DFT-PBEsol gives Hf2Ni2Sn (space group Cmmm) a N(E) within ~0.2 eV of EF of 0.562 states/eV per atom, a Voigt–Reuss–Hill shear modulus of 64.49 GPa, a Young's modulus E in the Hill approximation of 166.8 GPa, a Poisson's ratio (Voigt–Reuss–Hill average) of 0.293, a speed of sound (longitudinal, polycrystalline) of 4.345 km/s and a transverse acoustic velocity vT in polycrystalline form of 2.351 km/s.